| crystal | symmetry | system | theory | result |
|---|---|---|---|---|
| Zr6WPt | I4/mmm | at 1.5 GPa | r2SCAN+SOC | volume 20.5 Å³ per atom |
| SiC | Cmmm | at 3 gigapascals | r2SCAN+D3(BJ) | longest distance from C to its first shell of neighbours 1.367 Å; change in volume -2.707 % |